{"compound": "amorphous InGaO_x (In/Ga = 1/2)", "system": "Ga atom (neighbours O at 1.87, 1.88, 1.91 and 1.98 Å; H at 1.80 Å; nearest metal In at 3.05 Å; 1.8 Å from the defect) at interstitial H (charge -1; as H on metal; nearest metals Ga at 1.8 Å, In at 2.1 Å, In at 2.4 Å, In at 3.3 Å and Ga at 3.5 Å)", "method": "LAK on r²SCAN geometries", "remark": "such values missed their lab check; a learned potential made the glass; usually not the lowest form at this charge; includes a lasting rearrangement of the glass", "⁷¹Ga quadrupolar coupling constant C_Q [MHz]": -15.7, "quadrupolar asymmetry parameter ηQ": 0.70}
{"compound": "amorphous 1:3:2 indium-gallium-zinc oxide", "system": "Ga atom (neighbours O at 1.80, 1.85, 1.98 and 2.07 Å; nearest metal Ga at 2.73 Å; 4.94 Å from the defect) at an O vacancy (charge +1; the missing O was bonded to 3 Ga; nearest metals Ga at 2.1 Å, Ga at 2.5 Å, Ga at 2.6 Å, Zn at 2.7 Å and Ga at 3.5 Å)", "method": "LAK on r²SCAN geometries", "remark": "a learned potential made the glass; this form is never the stable one in HSE06", "site-projected s spin magnetisation (PAW sphere) [electrons]": 0.025, "spin-up minus spin-down p occupancy of the atom's PAW sphere [electrons]": 0.049, "d-orbital spin population in the atom's PAW sphere [electrons]": 0.015}
{"compound": "a free-standing (0001) film of 4 cation layers cut from hexagonal (P-3m1) La2O3", "system": "indexed on a 3.9 × 3.9 × 6.1 Å cell, 2×2 cell, with 1 H2O taken up on each face per 53 Å² cell", "method": "r²SCAN+rVV10", "remark": "not checked against measurements; it may have no barrier to the lower form; only metastable", "average bond length d_avg of surface O coordinated to 3 metal atoms [angstrom]": 2.32, "average Bader charge of surface O_3c [e]": -1.35, "average bond length d_avg of surface O coordinated to 4 metal atoms [angstrom]": 2.38, "average Bader charge of surface O_4c [e]": -1.35, "mean cation–OH bond distance for 2-fold coordinated OH at the surface [angstrom]": 2.46, "avg. OH Bader charge (at the surface, bound to 2 cations) [e]": -0.75}
{"compound": "PdSi", "space_group": "Pnma", "system": "free-standing 0.57 nm diameter [010] nanowire, 6-atom Pd3Si3 repeat unit, axial transport at 300 K", "method": "RPBE on rescaled r²SCAN geometries", "remark": "not checked against measurements; gapped, so only thermal carriers conduct and the value is very unsure", "Sharvin conductance [G₀]": 0.727, "ballistic conductance per unit cross-sectional area [×10¹⁵ S/m²]": 0.214, "area-normalized ballistic conductance relative to bulk": 0.440, "conductivity relative to bulk at the same constant relaxation time": 0.193}
{"compound": "amorphous GaZnO_x (Ga/Zn = 1/1)", "system": "O atom (neighbours Ga at 1.86 Å (which has 4 O), Ga at 1.93 Å (4 O), Ga at 1.97 Å (4 O); 1.86 Å from the defect) at an O vacancy (charge +2; the missing O was bonded to 2 Ga and 1 Zn; nearest metals Ga at 2.0 Å, Ga at 2.4 Å, Zn at 2.7 Å, Ga at 3.5 Å and Ga at 3.7 Å)", "method": "LAK ΔSCF on r²SCAN geometries", "remark": "not checked against measurements; a learned potential made the glass; without the cell's charged background, about 0.2 eV higher per unit of positive charge", "O 1s binding energy relative to the average for oxygen in the defect-free film [eV]": 0.91}
{"compound": "thermal ALD of NiAl on Al-terminated NiAl(100) using Ni(CO)4 and then Al(C2H5)3", "system": "doses: 10 Pa for 2 s then 100 Pa for 10 s, with 5 s purges", "method": "a mean-field microkinetic model on r²SCAN+rVV10//rev-vdW-DF2 (worse than guessing on published processes)", "remark": "this model missed its lab check; growth from the precursor alone may be false; the model has no sink for the precursor's carbon, so any that stays limits growth; saturation is unsure, as dense layers rebuild the surface; unlimited, CVD-like growth from an endless supply of gas, off the film's composition, with solid Al2O3 favoured; the amount may depend on the film's assumed reach; the co-reactant alone keeps depositing its own metal; not yet steady", "net Al atom uptake per ALD cycle at 400 °C [atoms/nm²]": 3000, "net Ni atom uptake per ALD cycle at 400 °C [atoms/nm²]": 87}
{"compound": "α-cristobalite SiO2(101) slab with 4.9 single Si–OH groups per square nanometer of surface", "system": "reaction Mg-O-H* + SiH3(NiPr2) → Mg-O-SiH3* + HNiPr2 (next cycle's ligand exchange; following O-H* + MgCp2 → O-Mg(C5H5)* + CpH and then O-Mg(C5H5)* + H2O → O-Mg(OH)* + CpH; the grafted Mg is bonded to two O and one OH of the surface), simulation box cross-sectional area: 1.63 nm2", "method": "r²SCAN+rVV10", "remark": "this method missed its lab check on barriers; a higher saddle may lie on the way; the reference surface relaxed to a lower form; the starting fragment isn't quite the equation's; the surface rearranged as it relaxed", "energy barrier relative to the adsorbed reactants [eV]": 0.55, "transition state energy ETS referenced to the non-interacting reactants [eV]": -0.55, "Ea,rev from an intermediate [eV]": 0.23}
{"compound": "As on Si's site near the interface of SiO2 on Si0.75Ge0.25(001) strained to Si", "system": "1.2 Å deep in the a-SiO2 layer measured from interface 1, bonded to 4 O", "method": "HSE06", "remark": "one site in one model; includes a wider rearrangement of the stack; this method missed its lab check", "Franck–Condon (vertical) charge transition level, +1 → 0, above the Si0.75Ge0.25 valence band edge [eV]": 0.66, "lattice relaxation energy following the vertical +1 → 0 transition [eV]": 0.33, "Franck–Condon (vertical) charge transition level, 0 → +1, above the Si0.75Ge0.25 valence band edge [eV]": -0.05, "lattice relaxation energy following the vertical 0 → +1 transition [eV]": 0.37, "offset ΔQ of the potential energy minima in the configuration coordinate diagram, +1/0 [amu^½ Å]": 3.9}